| Formula | System | Method | Remark | Result |
|---|---|---|---|---|
| Zn at the Σ7 (321)[-111] symmetric tilt grain boundary in bcc Mo | substituting for Mo, 1.08 solute atoms per nm² | LAK + Landauer transport | the same calculation in r2SCAN missed its lab check on pure metals' clean boundaries; may not be converged | specific resistance added to the clean boundary's 0.105 fΩ m²; specific resistance 0.907 fΩ m²; mean electron reflection probability 51.0 %; Landauer conductance per area 0.5620 ×10¹⁵ S/m² |
| amorphous Ga-Zn oxide (Ga:Zn = 1:2) | Ga atom (neighbours O at 1.85, 1.89, 2.04 and 2.12 Å; H at 1.68 Å; nearest metal Zn at 2.92 Å; 1.68 Å from the defect) at an O vacancy holding one H (charge 0; as H on metal; the missing O was bonded to 1 Ga and 3 Zn; nearest metals Ga at 2.0 Å, Zn at 2.0 Å, Zn at 2.5 Å, Zn at 2.5 Å and Zn at 2.8 Å) | r²SCAN | not checked against measurements; a learned potential made the glass; this method's Ga and In couplings were 30 to 70% too small in two measured radicals; the isotropic part lacks core polarization; this form is never the stable one in HSE06 | isotropic ⁶⁹Ga hyperfine coupling 40.3 MHz; principal ⁶⁹Ga hyperfine value (smallest in size) 36.5 MHz; principal ⁶⁹Ga hyperfine value (middle in size) 36.8 MHz; principal ⁶⁹Ga hyperfine value (largest in size) 47.6 MHz |